First-principles data

PBEsol+U run on CeCs2IBr5 in Cm (remark: doubtful: it includes the strain energy of another functional's geometry) finished: excess enthalpy over a mechanical mixture of P-3m1 Cs2CeBr6 and P-3m1 Cs2CeI6 = 3.860 meV/atom
AK13 run on CuMoO4 (copper molybdate) in Cmcm, neutral interstitial O (O_i), 36-site supercell finished: total spin moment per cell = 6 Bohr magnetons, maximum site-projected spin moment = 0.679 Bohr magnetons